Computed values

25° (-2 2 0 5)/(-1 1 0 1) asymmetric GB in hcp Ru; r²SCAN; radius of the largest interstitial hole, to the nearest nucleus 2.09 Å